{"formula": "NiBi2O6", "sg": "P42/mnm", "xc": "r2SCAN+U+rVV10", "total magnetic moment per atom [μB/atom]": 0.0}